Relaxed structures from a DFT study of these cases:
- a Si dangling bond (backed by three C) with Al in place of the Si near the interface of SiO2 on the polar faces of 4H-SiC
- a Si dangling bond (backed by three C) near the interface of SiO2 on the polar faces of 4H-SiC

They can include metastable forms and reference structures, such as a clean host or a free molecule. Learned potentials proposed many of the starting structures, and made any amorphous part.

A periodic cell (AlC91H7O63Si119, charge -2), relaxed in HSE06:
281
Lattice="11.0972 0 0 -0.4268 11.089 0 -0.8096 0.6209 25.9901" pbc="T T T"
C 4.062 4.639 0.506
C 3.171 7.636 0.639
C 7.973 1.06 0.748
C 4.94 1.642 0.658
C 0.978 5.304 0.741
C 6.163 6.868 0.71
C 8.278 9.04 0.71
C 10.856 0.119 0.776
C 1.897 2.389 0.77
C 10.018 3.064 0.797
C 7.033 3.901 0.795
C 9.188 6.075 0.821
C 0.186 8.299 0.821
C 5.312 9.824 0.794
C 2.321 10.573 0.781
Si 3.634 2.906 1.247
Si 2.764 5.858 1.195
Si 5.733 5.139 1.314
Si 7.041 10.334 1.3
Si 1.456 0.678 1.405
Si 6.599 2.183 1.374
Si 0.614 3.576 1.409
Si 8.741 4.325 1.406
Si 7.856 7.332 1.364
Si 4.885 8.09 1.353
Si 1.898 8.827 1.364
Si 9.983 9.511 1.395
Si 4.044 11.051 1.38
Si 9.65 1.373 1.52
Si -0.22 6.592 1.456
C 2.76 5.842 3.138
C 6.598 2.152 3.249
C 3.625 2.898 3.174
C 5.732 5.114 3.208
C 7.881 7.319 3.244
C 4.883 8.076 3.231
C 1.912 8.803 3.245
C 7.041 10.309 3.209
C 1.474 0.666 3.277
C 0.625 3.612 3.278
C 8.743 4.355 3.274
C -0.217 6.576 3.301
C 10.005 9.526 3.274
C 4.043 11.039 3.252
C 9.605 1.392 3.35
Si 2.343 4.125 3.833
Si 4.452 6.343 3.827
Si 6.596 8.572 3.842
Si 6.181 0.426 3.87
Si 3.19 1.172 3.872
Si 0.215 1.895 3.92
Si 8.301 2.629 3.904
Si 5.316 3.384 3.851
Si 10.454 4.845 3.903
Si 7.445 5.59 3.866
Si 1.504 7.066 3.862
Si 9.588 7.803 3.9
Si 3.612 9.308 3.878
Si 0.63 10.023 3.895
Si 8.728 10.754 3.909
C 2.352 4.11 5.743
C 4.46 6.328 5.735
C 6.597 8.549 5.745
C 6.176 0.402 5.763
C 3.19 1.156 5.77
C 0.209 1.882 5.802
C 8.304 2.621 5.783
C 5.317 3.366 5.751
C 10.45 4.837 5.781
C 7.449 5.584 5.755
C 1.5 7.059 5.757
C 9.591 7.794 5.782
C 3.613 9.287 5.769
C 0.626 10.013 5.786
C 8.732 10.74 5.791
Si 1.49 0.653 6.41
Si 9.586 1.383 6.391
Si 6.592 2.126 6.384
Si 3.619 2.877 6.392
Si 0.649 3.617 6.386
Si 8.734 4.352 6.382
Si 5.737 5.097 6.364
Si 2.769 5.831 6.391
Si -0.208 6.568 6.383
Si 7.872 7.315 6.372
Si 4.891 8.053 6.376
Si 1.914 8.787 6.402
Si 10.018 9.517 6.409
Si 7.022 10.265 6.402
Si 4.041 11.011 6.397
C 5.737 5.109 8.248
C 1.486 0.667 8.302
C 9.587 1.386 8.267
C 6.59 2.123 8.267
C 3.623 2.881 8.293
C 0.656 3.626 8.266
C 8.744 4.354 8.263
C 2.77 5.837 8.29
C -0.202 6.58 8.263
C 7.871 7.327 8.252
C 4.894 8.061 8.273
C 1.916 8.793 8.295
C 10.022 9.529 8.299
C 7.026 10.274 8.294
C 4.045 11.018 8.294
Si 7.002 3.855 8.836
Si 9.175 6.113 8.841
Si 7.883 0.915 8.918
Si 4.893 1.649 8.942
Si 1.919 2.398 8.929
Si 10.052 3.103 8.854
Si 4.047 4.604 8.921
Si 1.064 5.345 8.925
Si 6.171 6.829 8.896
Si 3.198 7.562 8.929
Si 0.21 8.296 8.923
Si 8.306 9.042 8.914
Si 5.318 9.782 8.924
Si 2.341 10.522 8.921
Si -0.654 11.261 8.919
C 10.065 3.096 10.714
C 6.998 3.851 10.687
C 9.177 6.125 10.693
C 7.89 0.927 10.831
C 1.92 2.412 10.836
C 4.057 4.606 10.821
C 1.067 5.344 10.838
C 6.177 6.832 10.794
C 3.205 7.571 10.834
C 0.205 8.297 10.819
C 8.306 9.047 10.81
C 5.32 9.789 10.827
C 2.338 10.532 10.807
C -0.658 11.274 10.812
C 4.894 1.654 10.867
Si 8.746 4.355 11.098
Si 1.482 0.679 11.413
Si 6.615 2.17 11.449
Si 5.784 5.092 11.388
Si -0.237 6.56 11.444
Si 7.891 7.302 11.4
Si 1.911 8.801 11.445
Si 10.023 9.542 11.409
Si 7.029 10.282 11.442
Si 9.6 1.427 11.457
Si 3.615 2.901 11.495
Si 0.616 3.621 11.459
Si 2.788 5.84 11.469
Si 4.911 8.065 11.463
Si 4.035 11.004 11.473
C 8.746 4.319 12.822
C 1.479 0.685 13.275
C 5.85 5.072 13.272
C 7.898 7.269 13.301
C 1.914 8.873 13.316
C 10.024 9.551 13.283
C 7.03 10.281 13.333
C 9.589 1.448 13.437
C 6.628 2.183 13.388
C 0.573 3.623 13.41
C 2.882 5.786 13.365
C -0.335 6.5 13.361
C 4.925 8.063 13.402
C 4.043 10.994 13.394
C 3.598 2.896 13.46
Si 7.656 5.426 13.793
Al 1.474 7.051 13.758
Si 6.181 0.438 13.948
Si 8.358 2.869 13.876
Si 10.192 4.775 13.851
Si 4.595 6.294 13.9
Si 9.592 7.805 13.87
Si 0.629 10.054 13.888
Si 8.737 10.773 13.932
Si 3.171 1.137 13.958
Si 0.23 1.878 13.987
Si 5.351 3.416 13.961
Si 2.273 4.171 14.017
Si 6.663 8.529 13.954
Si 3.577 9.251 14.014
C 8.723 4.379 15.14
O 4.865 6.221 15.536
O 9.529 7.952 15.507
O 0.66 10.212 15.543
O 6.06 0.456 15.57
O 2.95 1.024 15.595
O 5.457 3.651 15.606
O 1.987 4.433 15.646
O 6.977 8.573 15.595
O 8.729 10.521 15.571
O 0.42 1.658 15.659
O 3.366 9.044 15.657
Si 8.468 9.013 16.128
Si 1.523 0.546 16.21
H 8.703 4.419 16.225
Si 5.185 4.968 16.504
O 2.305 6.824 16.773
Si 2.361 5.207 17.012
Si 3.022 8.278 17.041
Si 6.174 0.739 17.131
H 10.361 1.747 17.058
O 7.402 1.758 17.356
O 3.855 4.746 17.402
O 4.84 1.459 17.722
O 6.27 5.277 17.66
O 8.7 8.957 17.705
O 4.435 8.128 17.814
O 5.972 10.378 17.835
O 1.209 11.485 17.819
O 9.985 1.556 17.928
O 2.023 9.068 18.046
O 1.496 4.732 18.3
Si 8.577 2.151 18.387
O 8.683 3.773 18.534
Si 5.493 9.044 18.619
O 8.886 6.484 18.721
Si 8.326 7.993 18.936
Si 1.432 10.299 18.923
O 6.711 8.065 19.03
Si 4.489 2.229 19.102
O 2.939 2.675 19.182
Si 5.84 5.036 19.24
O 5.433 3.484 19.383
Si 8.647 5.074 19.498
Si 1.862 3.798 19.593
O 0.018 9.993 19.632
H 4.798 5.937 19.718
O 8.163 1.446 19.782
O 4.798 9.559 19.968
O 0.501 3.095 20.113
O 7.171 5.212 20.145
O 2.455 10.632 20.158
O 4.854 1.181 20.263
O 8.981 8.599 20.269
O 9.739 4.876 20.663
Si 4.007 10.77 20.661
O 2.437 4.69 20.844
Si 10.055 9.673 20.812
Si 8.67 1.166 21.284
Si -0.522 3.625 21.267
O 9.236 10.974 21.31
O 9.562 2.459 21.701
O 1.054 6.701 21.759
O -0.257 8.996 22.05
O 7.339 0.958 22.198
Si 1.667 5.254 22.167
O 4.518 10.698 22.194
O 0.429 4.214 22.453
Si 0.199 7.634 22.773
Si 5.616 11.538 23.066
O 9.982 6.789 23.227
O 2.547 5.489 23.495
O 5.208 1.572 23.832
O 1.164 7.937 24.033
O 8.859 4.461 24.112
O 4.132 3.707 24.228
O 9.747 2.03 24.327
O 5.072 6.011 24.307
O 3.938 8.203 24.284
O 6.674 8.259 24.293
O 2.378 10.134 24.348
O 8.706 10.39 24.342
O 6.167 10.653 24.277
O 2.625 1.595 24.381
O 0.001 11.257 24.351
Si 9.6 5.878 24.506
Si 3.687 5.178 24.624
Si 4.078 2.215 24.775
Si 5.318 7.525 24.843
Si 2.446 8.583 24.792
Si 7.315 9.684 24.853
Si 1.499 11.337 24.937
Si 9.633 11.634 24.916
Si 8.8 3.128 25.076
O -0.085 5.688 25.311
O 7.444 2.161 25.353
O 8.553 6.761 25.373
H 1.005 3.019 25.667
H 6.258 4.506 25.692
H -0.643 8.875 25.717
H 4.472 10.459 25.692
